DFT results

- LaZrNi2Ge2 (P-3m1): HISS calculated VBM–CBM gap 0.00 eV
- Hg2Cd2STe3 (R3m, rhombohedral): HSEsol calculated VBM–CBM gap 0.00 eV
- paratellurite (tellurium dioxide), (101) face, 12.2 Å slab: DFT-PBEsol calculated VBM–CBM gap 2.58 eV [measured: bulk TeO2 (α, P41212): optical gap 3.75 eV]
- Al3PdNi4 (P4/mmm, tetragonal): DFT-HSE06 calculated VBM–CBM gap 0.00 eV
- Zn5Pd (Cmmm, orthorhombic): DFT-r2SCAN calculated VBM–CBM gap 0.00 eV
- MgZr3Sc3Sn (Pm): DFT-PBEsol calculated VBM–CBM gap 0.00 eV
- Bi4Mg2CaSrCs4 (I-42m, tetragonal): rSCAN calculated VBM–CBM gap 0.95 eV
- Fe2CoPtB2 (Fmm2): HISS calculated VBM–CBM gap 0.00 eV
- Zn2Ca3Sr4 (010) (C2/m, monoclinic), 6.3 Å slab: HSEsol calculated VBM–CBM gap 0.00 eV
- RhTeBr (P3m1, trigonal): rVV10 calculated VBM–CBM gap 0.36 eV
- ZnIrLa (11-20) (P-6m2, hexagonal), 4.3 Å slab: DFT-PBEsol calculated VBM–CBM gap 0.00 eV
- LaInOSe2 (P4/nmm): HLE17 calculated VBM–CBM gap 1.27 eV
- Zn3Hg2Se3Te2 (010) (Cm, monoclinic), 4.2 Å slab: N12-SX calculated VBM–CBM gap 2.58 eV
- Cs2PbF2Cl2 (I4/mmm): DFT-HSE06 calculated VBM–CBM gap 4.45 eV
- AgRuScY (110) (P4mm, tetragonal), 9.3 Å slab: HSE12s+SOC calculated VBM–CBM gap 0.00 eV
- Zr2AuGe2 (P4/mbm), (100) surface, 13.6 Å film: DFT-r2SCAN calculated VBM–CBM gap 0.00 eV
- Po3Bi2 (R-3m, rhombohedral), 2D form, 3L: r2SCAN+D4 calculated VBM–CBM gap 0.26 eV
- CoLa3 (001) (Pnma, orthorhombic), 13.0 Å slab: DFT-HSE06 calculated VBM–CBM gap 0.00 eV [measured: bulk CoLa3 (D0_11, Pnma): band gap 0 eV (a metal, no gap)]
- AgCuBaO2 (C2/c, monoclinic): HSE03 calculated VBM–CBM gap 2.95 eV
- GaMn2W (110) (Fm-3m, cubic), 6.2 Å slab: PBEsol+DMFT calculated VBM–CBM gap 0.00 eV
- MgBaSi (Pnma, orthorhombic): LAK calculated VBM–CBM gap 0.40 eV
- Sr2Si2S5O (I4/mmm, tetragonal): DFT-PBEsol calculated VBM–CBM gap 0.00 eV
- RuCo4Al5 (P4/mmm), (101) surface, 11.2 Å film: r2SCAN+rVV10 calculated VBM–CBM gap 0.00 eV
- HgKCsTe (P4222, tetragonal): WC calculated VBM–CBM gap 1.70 eV